Computed values

Within DD-RSH-CAM with spin-orbit coupling, LiBiS₂ (R-3m, no. 166) is found to have an offset of the lowest direct gap above the band gap calculated with DD-RSH-CAM of 0.00 eV.
ThHf₂S₆ (P-31m, no. 162) was studied in DD-RSH-CAM with spin-orbit coupling, where its offset of the lowest direct gap above the band gap calculated with DD-RSH-CAM equals 0.44 eV.